Relaxed structures from a DFT study of interstitial Li at the C core of the Frank partial of vacancy type in SiC (P63mc)

They can include metastable forms and reference structures, such as a clean host or a free molecule. Learned potentials proposed many of the starting structures, and made any amorphous part.

The defect in the dipole's cell (C360LiSi360, charge -3), relaxed in r2SCAN:
721
Lattice="15.9459 -19.0004 0.0069 16.0182 19.0004 0.1043 0 0 12.3107" pbc="T T T"
Si 17.703 -13.54 0.03
C 17.718 -11.621 0.037
C 16.052 -4.062 0.047
Si 5.369 2.984 0.026
C 5.356 4.93 0.047
Si 21.265 -10.862 0.057
C 21.261 -8.979 0.054
Si 24.807 -8.031 0.066
Si 17.812 -3.432 0.055
C 17.883 -1.563 0.066
C 12.73 -1.531 0.077
Si 11.024 -0.9 0.1
Si 16.147 -0.936 0.068
C 11.041 0.894 0.142
C 16.108 0.928 0.077
Si 24.447 1.259 0.091
Si 14.375 1.542 0.087
Si 19.523 1.544 0.072
C 8.969 2.846 0.082
C 14.28 3.404 0.084
C 19.482 3.419 0.077
Si 10.719 3.729 0.086
Si 16.024 4.051 0.079
C 10.681 5.594 0.077
Si 7.109 5.759 0.064
C 16.005 5.928 0.077
Si 12.452 6.367 0.078
C 7.128 7.666 0.061
C 12.469 8.249 0.074
Si 10.662 8.682 0.07
C 10.67 10.564 0.066
Si 9.227 0.99 0.198
Si 6.373 0.29 1.155
Si 8.015 -5.269 1.449
C 8.069 -3.398 1.362
C 16.773 -16.742 1.546
C 13.235 -14.037 1.541
C 9.734 -11.111 1.529
Si 13.29 -10.829 1.548
C 13.28 -8.939 1.549
C 7.954 -8.405 1.504
Si 11.527 -8.167 1.531
C 11.546 -6.29 1.528
C 6.19 -5.674 1.494
Si 9.879 -3.07 1.532
C 2.648 -2.89 1.498
Si 4.486 -2.3 1.463
C 4.512 -0.332 1.483
Si 0.77 0.332 1.524
C 6.337 2.337 1.536
Si 2.648 2.899 1.548
C 18.608 -14.178 1.57
Si 15.027 -13.485 1.553
Si 20.393 -13.48 1.589
C 15.047 -11.567 1.56
C 20.399 -11.558 1.593
Si 18.607 -10.978 1.578
C 18.606 -9.083 1.579
C 23.933 -8.741 1.603
Si 16.838 -8.45 1.569
Si 22.128 -8.291 1.594
C 16.859 -6.565 1.574
C 22.129 -6.428 1.596
Si 18.623 -5.928 1.585
Si 13.36 -5.846 1.555
Si 23.876 -5.698 1.603
C 18.66 -4.06 1.594
C 13.429 -3.999 1.571
C 23.851 -3.884 1.606
Si 15.207 -3.423 1.586
Si 20.41 -3.394 1.6
Si 25.494 -2.951 1.61
C 29.118 -2.933 1.617
C 15.302 -1.56 1.607
C 20.495 -1.542 1.606
Si 24.223 -1.066 1.614
Si 13.579 -0.929 1.616
Si 18.741 -0.931 1.606
C 30.89 -0.303 1.632
C 25.288 0.468 1.628
Si 27.181 0.525 1.628
C 13.568 0.916 1.634
C 18.67 0.929 1.611
Si 22.189 1.48 1.606
Si 16.945 1.559 1.617
C 27.37 2.521 1.631
Si 29.18 3.024 1.639
Si 8.025 3.306 1.609
C 11.666 3.308 1.63
C 22.091 3.348 1.616
C 16.884 3.438 1.618
Si 23.879 3.778 1.623
Si 13.399 3.981 1.624
Si 18.639 4.048 1.616
C 8.025 5.22 1.607
C 23.933 5.635 1.624
C 13.365 5.835 1.618
C 18.637 5.929 1.616
Si 25.752 5.988 1.632
Si 9.772 6.093 1.614
Si 15.123 6.532 1.616
Si 20.419 6.495 1.617
C 9.8 7.979 1.609
Si 7.986 8.382 1.601
C 15.124 8.421 1.614
C 20.42 8.385 1.616
Si 23.995 8.705 1.619
Si 13.331 8.94 1.612
Si 18.663 9.076 1.614
C 13.325 10.841 1.609
C 18.654 10.98 1.612
Si 11.517 11.305 1.605
Si 22.215 11.411 1.61
Si 16.87 11.636 1.61
C 11.504 13.219 1.603
C 16.858 13.56 1.609
Si 13.225 14.094 1.607
Si 18.66 14.182 1.605
Si 14.977 16.759 1.613
C 10.057 -1.239 1.655
Si 11.831 1.49 1.661
C 8.837 -0.206 1.797
C 7.492 -0.786 2.127
Si 7.323 -2.565 2.874
Si 8.861 -7.876 3.043
C 8.863 -5.988 3.016
Si 5.355 -4.927 3.039
C 5.403 -2.947 3.022
C 14.039 -16.69 3.073
Si 15.863 -16.092 3.083
C 15.911 -14.165 3.092
Si 17.705 -13.542 3.106
Si 12.38 -13.303 3.079
C 17.719 -11.623 3.113
C 12.391 -11.389 3.084
Si 15.945 -10.965 3.101
Si 21.266 -10.864 3.131
Si 10.64 -10.586 3.07
C 15.947 -9.072 3.104
C 21.262 -8.98 3.13
C 10.615 -8.699 3.067
Si 14.19 -8.373 3.091
Si 19.482 -8.421 3.121
Si 24.807 -8.031 3.143
C 14.217 -6.498 3.096
C 19.492 -6.538 3.125
C 24.81 -6.164 3.142
Si 15.998 -5.93 3.112
Si 21.248 -5.853 3.133
Si 10.689 -5.606 3.066
Si 26.528 -5.251 3.148
C 16.052 -4.062 3.125
C 21.262 -3.994 3.139
C 10.76 -3.751 3.08
Si 12.587 -3.361 3.113
Si 17.812 -3.433 3.133
Si 23 -3.302 3.145
C 26.497 -3.328 3.149
C 17.885 -1.564 3.144
C 23.156 -1.418 3.15
Si 16.15 -0.937 3.148
Si 21.356 -0.897 3.146
C 1.719 -0.311 3.053
Si 3.548 0.351 3.061
C 21.234 0.92 3.146
C 3.578 2.267 3.087
Si 5.398 2.934 3.102
C 5.368 4.903 3.113
Si 7.111 5.755 3.14
C 7.128 7.664 3.138
Si 10.663 8.683 3.148
C 10.67 10.564 3.143
C 15.983 10.982 3.149
Si 14.183 11.555 3.148
Si 19.558 11.595 3.149
C 14.159 13.496 3.146
C 19.558 13.525 3.146
Si 15.943 14.193 3.148
C 15.917 16.122 3.149
Si 17.744 16.761 3.147
Si 28.163 -2.323 3.155
C 12.749 -1.535 3.159
Si 11.05 -0.902 3.178
Li 5.844 -0.778 3.243
C 28.074 -0.272 3.164
Si 29.95 0.354 3.169
C 11.062 0.895 3.205
C 16.114 0.928 3.159
Si 24.447 1.259 3.169
Si 14.383 1.541 3.172
Si 19.521 1.543 3.151
C 8.966 2.84 3.166
C 24.706 3.097 3.163
Si 26.537 3.314 3.169
C 14.282 3.404 3.164
C 19.482 3.419 3.155
Si 10.72 3.73 3.168
Si 21.252 3.965 3.155
Si 16.025 4.052 3.158
C 26.606 5.244 3.172
C 10.681 5.594 3.157
C 21.274 5.837 3.156
C 16.006 5.928 3.155
Si 23.075 6.31 3.16
Si 12.453 6.368 3.156
Si 17.772 6.567 3.155
C 12.469 8.249 3.152
C 23.077 8.189 3.157
C 17.771 8.464 3.153
Si 21.328 8.948 3.154
Si 15.996 9.077 3.152
C 21.316 10.843 3.15
Si 9.248 0.986 3.26
C 8.062 -3.377 4.495
C 16.776 -16.743 4.619
C 18.611 -14.178 4.645
C 13.235 -14.037 4.618
Si 15.028 -13.486 4.63
C 15.048 -11.567 4.637
C 9.734 -11.112 4.607
Si 13.291 -10.83 4.625
C 13.281 -8.94 4.627
Si 16.838 -8.45 4.647
C 7.953 -8.412 4.581
Si 11.529 -8.17 4.609
C 11.551 -6.295 4.607
Si 13.362 -5.848 4.634
C 6.194 -5.674 4.577
Si 8.015 -5.25 4.55
Si 9.867 -3.065 4.618
C 2.639 -2.892 4.583
Si 4.468 -2.305 4.614
C 4.428 -0.314 4.635
Si 0.772 0.332 4.599
Si 2.652 2.899 4.632
Si 20.394 -13.48 4.657
C 20.4 -11.558 4.663
Si 18.608 -10.978 4.653
C 18.606 -9.083 4.656
C 23.933 -8.74 4.679
Si 22.128 -8.291 4.671
C 16.858 -6.564 4.652
C 22.128 -6.428 4.673
Si 18.622 -5.928 4.663
Si 23.876 -5.698 4.68
C 18.659 -4.06 4.672
C 13.433 -4.002 4.652
C 23.851 -3.885 4.683
Si 15.208 -3.423 4.665
Si 20.409 -3.394 4.678
Si 25.494 -2.951 4.687
C 29.116 -2.934 4.693
C 15.306 -1.56 4.688
C 20.494 -1.542 4.685
C 10.042 -1.228 4.715
Si 24.223 -1.066 4.691
Si 13.584 -0.93 4.699
Si 18.74 -0.931 4.686
C 30.89 -0.303 4.702
C 25.288 0.468 4.705
Si 27.182 0.525 4.704
C 13.566 0.915 4.716
C 18.67 0.929 4.691
Si 11.826 1.487 4.74
Si 22.189 1.48 4.683
Si 16.945 1.558 4.699
C 6.302 2.429 4.682
C 27.37 2.521 4.708
Si 29.18 3.024 4.715
Si 8.021 3.317 4.702
C 11.665 3.306 4.712
C 22.092 3.348 4.693
C 16.884 3.437 4.698
Si 23.879 3.778 4.7
Si 13.398 3.98 4.704
Si 18.639 4.048 4.694
C 8.024 5.227 4.687
C 23.933 5.635 4.701
C 13.365 5.834 4.696
C 18.637 5.929 4.694
Si 25.753 5.988 4.709
Si 9.771 6.095 4.694
Si 15.122 6.532 4.694
Si 20.419 6.495 4.694
C 9.8 7.981 4.687
Si 7.986 8.384 4.678
C 15.124 8.42 4.691
C 20.42 8.384 4.692
Si 23.995 8.702 4.696
Si 13.331 8.94 4.69
Si 18.663 9.077 4.691
C 13.325 10.841 4.686
C 18.654 10.982 4.688
Si 11.517 11.305 4.682
Si 22.218 11.412 4.689
Si 16.87 11.636 4.688
C 11.503 13.219 4.68
C 16.857 13.559 4.687
Si 13.225 14.094 4.684
Si 18.66 14.181 4.688
Si 14.975 16.759 4.689
C 8.822 -0.162 4.776
C 7.443 -0.683 4.917
Si 6.119 0.557 5.243
Si 7.264 -2.399 6.029
C 14.038 -16.69 6.149
Si 10.642 -10.59 6.148
C 10.618 -8.704 6.145
Si 8.866 -7.89 6.118
C 8.873 -6.015 6.088
Si 10.691 -5.611 6.142
Si 5.358 -4.922 6.119
C 5.39 -2.964 6.114
C 1.67 -0.314 6.141
Si 15.862 -16.093 6.159
C 15.911 -14.165 6.168
Si 17.706 -13.539 6.183
Si 12.381 -13.304 6.156
C 17.72 -11.621 6.19
C 12.392 -11.391 6.161
Si 15.945 -10.965 6.179
Si 21.264 -10.862 6.207
C 15.946 -9.071 6.182
C 21.26 -8.979 6.207
Si 14.189 -8.373 6.17
Si 19.481 -8.42 6.198
Si 24.806 -8.031 6.22
C 14.216 -6.498 6.176
C 19.492 -6.537 6.203
C 24.809 -6.164 6.22
Si 15.997 -5.929 6.191
Si 21.248 -5.853 6.211
Si 26.527 -5.251 6.225
C 16.05 -4.062 6.205
C 21.262 -3.994 6.217
C 10.763 -3.756 6.156
Si 12.585 -3.362 6.19
Si 17.811 -3.432 6.212
Si 23 -3.302 6.222
C 26.496 -3.329 6.226
Si 28.161 -2.324 6.232
C 17.883 -1.563 6.225
C 12.739 -1.536 6.233
C 23.156 -1.418 6.228
Si 11.034 -0.91 6.249
Si 16.146 -0.937 6.23
Si 21.357 -0.897 6.224
C 28.072 -0.273 6.24
Si 3.494 0.323 6.171
Si 29.947 0.353 6.244
C 16.108 0.928 6.241
C 21.235 0.92 6.224
Si 24.448 1.259 6.246
Si 19.523 1.544 6.229
C 3.561 2.272 6.177
C 8.959 2.837 6.246
Si 5.363 3.027 6.218
C 24.706 3.097 6.24
Si 26.538 3.314 6.246
C 14.28 3.402 6.244
C 19.483 3.419 6.233
Si 10.713 3.725 6.248
Si 21.252 3.965 6.232
Si 16.023 4.051 6.237
C 5.351 4.956 6.205
C 26.606 5.244 6.25
C 10.679 5.593 6.235
Si 7.109 5.769 6.221
C 21.274 5.837 6.234
C 16.005 5.927 6.233
Si 23.076 6.31 6.238
Si 12.451 6.366 6.234
Si 17.771 6.567 6.232
C 7.128 7.673 6.216
C 12.469 8.248 6.229
C 23.078 8.188 6.235
C 17.771 8.463 6.229
Si 10.663 8.684 6.226
Si 21.327 8.946 6.231
Si 15.996 9.076 6.229
C 10.67 10.565 6.22
C 21.315 10.839 6.225
C 15.982 10.981 6.226
Si 14.182 11.553 6.225
Si 19.557 11.594 6.227
C 14.155 13.493 6.224
C 19.557 13.521 6.224
Si 15.937 14.189 6.226
C 15.903 16.117 6.227
Si 17.722 16.758 6.232
C 11.034 0.887 6.277
Si 9.213 0.966 6.313
Si 14.375 1.54 6.255
C 8.079 -3.472 7.531
Si 8.019 -5.302 7.612
C 16.762 -16.742 7.7
C 18.605 -14.171 7.726
C 13.236 -14.038 7.696
Si 15.028 -13.486 7.707
Si 20.382 -13.454 7.746
C 15.048 -11.567 7.715
C 20.394 -11.541 7.746
C 9.735 -11.113 7.685
Si 18.604 -10.972 7.733
Si 13.291 -10.83 7.703
C 18.603 -9.078 7.734
C 13.28 -8.94 7.705
C 7.955 -8.412 7.662
Si 16.837 -8.448 7.725
Si 22.127 -8.291 7.749
Si 11.527 -8.169 7.689
C 16.858 -6.563 7.73
C 11.547 -6.292 7.69
Si 18.623 -5.927 7.741
Si 13.359 -5.846 7.714
C 6.189 -5.692 7.652
C 13.427 -3.999 7.734
Si 15.203 -3.423 7.745
Si 9.863 -3.087 7.69
C 2.625 -2.899 7.656
Si 4.458 -2.28 7.651
C 4.343 -0.353 7.714
Si 0.743 0.329 7.68
Si 2.637 2.903 7.711
C 23.933 -8.738 7.758
C 22.128 -6.428 7.75
Si 23.876 -5.698 7.758
C 18.66 -4.06 7.75
C 23.851 -3.885 7.761
Si 20.41 -3.394 7.755
Si 25.495 -2.951 7.764
C 29.111 -2.936 7.771
C 15.291 -1.559 7.769
C 20.495 -1.542 7.762
C 10.034 -1.248 7.789
Si 24.224 -1.067 7.769
Si 13.563 -0.93 7.78
Si 18.741 -0.931 7.763
C 30.872 -0.305 7.784
C 8.789 -0.215 7.831
C 25.289 0.467 7.782
Si 27.182 0.525 7.782
C 13.542 0.914 7.796
C 18.67 0.929 7.769
Si 11.792 1.478 7.82
Si 22.19 1.48 7.761
Si 16.945 1.559 7.776
C 6.29 2.471 7.763
C 27.37 2.52 7.786
Si 29.18 3.023 7.793
Si 8.008 3.323 7.779
C 11.658 3.3 7.789
C 22.092 3.348 7.771
C 16.885 3.438 7.775
Si 23.88 3.778 7.778
Si 13.392 3.976 7.781
Si 18.639 4.048 7.772
C 8.025 5.235 7.763
C 23.933 5.634 7.779
C 13.362 5.831 7.773
C 18.637 5.929 7.771
Si 25.753 5.987 7.787
Si 9.77 6.097 7.771
Si 15.121 6.53 7.772
Si 20.419 6.494 7.772
C 9.8 7.983 7.765
Si 7.986 8.386 7.756
C 15.123 8.419 7.768
C 20.42 8.383 7.77
Si 23.996 8.701 7.776
Si 13.331 8.939 7.768
Si 18.663 9.075 7.768
C 13.324 10.839 7.764
C 18.652 10.978 7.764
Si 11.516 11.305 7.76
Si 22.213 11.403 7.765
Si 16.868 11.634 7.765
C 11.502 13.218 7.758
C 16.852 13.554 7.763
Si 13.222 14.092 7.762
Si 18.652 14.181 7.761
Si 14.966 16.756 7.768
C 7.43 -0.894 7.863
Si 6.102 0.447 7.854
Si 7.246 -2.555 8.932
C 14.035 -16.691 9.229
Si 15.857 -16.093 9.24
C 15.909 -14.164 9.249
Si 12.381 -13.304 9.234
C 12.391 -11.391 9.239
Si 10.641 -10.589 9.226
C 10.616 -8.702 9.224
Si 14.189 -8.372 9.248
Si 8.862 -7.885 9.203
C 8.864 -6.004 9.18
Si 10.685 -5.606 9.226
Si 5.34 -4.938 9.183
C 10.748 -3.746 9.245
C 5.376 -2.982 9.157
C 1.645 -0.316 9.219
Si 3.457 0.315 9.23
C 3.55 2.271 9.248
Si 17.703 -13.538 9.263
C 17.719 -11.619 9.269
Si 15.944 -10.964 9.257
Si 21.263 -10.859 9.29
C 15.946 -9.071 9.26
C 21.26 -8.977 9.286
Si 19.48 -8.419 9.277
Si 24.806 -8.03 9.299
C 14.217 -6.498 9.253
C 19.492 -6.536 9.28
C 24.809 -6.164 9.298
Si 15.998 -5.929 9.268
Si 21.248 -5.853 9.289
Si 26.527 -5.252 9.303
C 16.051 -4.062 9.282
C 21.263 -3.994 9.294
Si 12.574 -3.358 9.272
Si 17.812 -3.432 9.289
Si 23.001 -3.302 9.3
C 26.495 -3.329 9.305
Si 28.16 -2.325 9.312
C 17.882 -1.563 9.3
C 12.708 -1.53 9.321
C 23.157 -1.418 9.305
Si 10.991 -0.907 9.34
Si 16.145 -0.936 9.304
Si 21.358 -0.897 9.301
C 28.07 -0.273 9.321
Si 29.943 0.352 9.327
C 16.106 0.929 9.314
C 21.236 0.92 9.302
Si 24.448 1.259 9.324
Si 14.371 1.541 9.326
Si 19.524 1.544 9.306
C 8.949 2.832 9.316
Si 5.355 3.03 9.279
C 24.706 3.097 9.318
Si 26.538 3.313 9.324
C 14.28 3.403 9.318
C 19.483 3.419 9.31
Si 10.704 3.721 9.322
Si 21.252 3.965 9.31
Si 16.023 4.051 9.313
C 5.345 4.961 9.283
C 26.606 5.243 9.328
C 10.677 5.591 9.311
Si 7.107 5.768 9.298
C 21.274 5.837 9.312
C 16.004 5.927 9.311
Si 23.075 6.309 9.316
Si 12.449 6.365 9.311
Si 17.771 6.566 9.31
C 7.126 7.673 9.295
C 12.468 8.247 9.307
C 23.077 8.186 9.313
C 17.77 8.462 9.307
Si 10.662 8.683 9.304
Si 21.327 8.944 9.31
Si 15.995 9.076 9.307
C 10.67 10.565 9.299
C 21.313 10.836 9.305
C 15.981 10.98 9.304
Si 14.181 11.553 9.303
Si 19.553 11.589 9.304
C 14.154 13.492 9.302
C 19.547 13.512 9.299
Si 15.935 14.188 9.302
C 15.899 16.114 9.305
Si 17.718 16.756 9.302
Si 9.137 0.94 9.397
C 10.981 0.885 9.363
Si 6.103 0.435 10.417
C 8.024 -3.345 10.605
C 7.951 -8.415 10.739
C 6.184 -5.682 10.725
Si 7.997 -5.243 10.685
C 2.635 -2.895 10.727
Si 4.47 -2.279 10.707
C 4.364 -0.334 10.75
C 16.764 -16.742 10.78
C 18.604 -14.174 10.805
C 13.235 -14.037 10.774
Si 15.027 -13.485 10.786
Si 20.384 -13.463 10.827
C 15.047 -11.567 10.793
C 20.395 -11.547 10.828
C 9.734 -11.113 10.763
Si 18.604 -10.973 10.813
Si 13.29 -10.829 10.781
C 18.604 -9.079 10.812
C 13.281 -8.94 10.782
C 23.933 -8.739 10.836
Si 16.837 -8.449 10.802
Si 22.127 -8.29 10.828
Si 11.528 -8.169 10.765
C 16.858 -6.564 10.807
C 22.128 -6.428 10.829
C 11.549 -6.293 10.764
Si 18.623 -5.928 10.819
Si 13.361 -5.846 10.79
Si 23.876 -5.698 10.836
C 18.66 -4.06 10.827
C 13.43 -4 10.807
C 23.851 -3.885 10.839
Si 15.206 -3.422 10.82
Si 20.41 -3.394 10.833
Si 9.839 -3.049 10.772
Si 25.494 -2.951 10.843
C 15.295 -1.558 10.84
C 20.495 -1.542 10.839
Si 24.223 -1.067 10.847
Si 13.568 -0.928 10.85
Si 18.741 -0.931 10.839
Si 0.75 0.33 10.763
C 18.67 0.929 10.844
Si 22.19 1.48 10.839
Si 16.945 1.559 10.85
C 6.277 2.419 10.807
Si 2.639 2.9 10.786
Si 8.006 3.305 10.845
C 22.092 3.348 10.849
Si 18.639 4.049 10.849
C 8.021 5.223 10.84
C 18.637 5.929 10.849
Si 9.769 6.093 10.847
Si 15.121 6.531 10.849
C 9.799 7.98 10.842
Si 7.985 8.384 10.834
C 15.124 8.42 10.847
C 20.42 8.383 10.849
Si 13.331 8.939 10.845
Si 18.662 9.074 10.846
C 13.324 10.84 10.842
C 18.651 10.977 10.843
Si 11.516 11.305 10.838
Si 22.215 11.407 10.841
Si 16.868 11.634 10.843
C 11.502 13.218 10.836
C 16.853 13.556 10.841
Si 13.223 14.092 10.84
Si 18.654 14.181 10.836
Si 14.969 16.757 10.847
C 29.113 -2.936 10.851
C 9.97 -1.212 10.908
C 30.876 -0.305 10.868
C 25.288 0.467 10.861
Si 27.181 0.525 10.862
C 13.543 0.916 10.864
Si 11.792 1.481 10.886
C 27.37 2.52 10.865
Si 29.179 3.024 10.872
C 11.66 3.302 10.86
C 16.885 3.438 10.851
Si 23.88 3.778 10.856
Si 13.394 3.977 10.855
C 23.933 5.635 10.857
C 13.363 5.832 10.85
Si 25.753 5.987 10.865
Si 20.419 6.494 10.85
Si 23.994 8.7 10.853
C 8.741 -0.112 11.049
C 7.285 -0.552 11.523
Si 7.209 -2.484 12.097
C 8.862 -5.991 12.237
C 5.37 -2.989 12.236
C 14.037 -16.69 12.308
Si 15.86 -16.092 12.318
C 15.909 -14.164 12.327
Si 12.38 -13.303 12.312
C 12.39 -11.389 12.317
Si 15.944 -10.964 12.335
Si 10.64 -10.587 12.303
C 15.946 -9.071 12.337
C 10.614 -8.699 12.3
Si 14.19 -8.372 12.325
Si 8.861 -7.878 12.271
C 14.217 -6.498 12.33
Si 15.998 -5.929 12.345
Si 10.687 -5.604 12.294
Si 5.341 -4.94 12.261
C 10.753 -3.745 12.304
Si 12.582 -3.358 12.341
C 1.689 -0.313 12.299
Si 3.521 0.324 12.293
C 3.562 2.265 12.324
Si 19.482 -8.42 12.354
C 19.493 -6.537 12.358
C 24.809 -6.164 12.376
Si 21.248 -5.853 12.367
Si 26.527 -5.251 12.381
C 21.263 -3.994 12.372
Si 23 -3.302 12.378
C 26.496 -3.329 12.383
Si 28.161 -2.323 12.39
C 23.156 -1.418 12.383
Si 21.357 -0.897 12.379
C 28.072 -0.272 12.4
Si 29.946 0.353 12.406
C 21.235 0.92 12.379
C 24.706 3.097 12.396
Si 26.537 3.314 12.402
Si 21.252 3.965 12.388
C 26.606 5.244 12.406
C 21.274 5.837 12.39
Si 23.075 6.31 12.394
Si 17.771 6.567 12.388
C 23.077 8.188 12.392
C 17.771 8.463 12.386
Si 21.327 8.947 12.387
Si 15.996 9.077 12.385
C 21.314 10.842 12.383
C 15.982 10.981 12.383
Si 14.182 11.554 12.381
Si 19.553 11.59 12.381
C 14.157 13.494 12.38
C 19.549 13.514 12.376
Si 15.94 14.191 12.38
C 15.911 16.118 12.382
Si 17.734 16.76 12.377
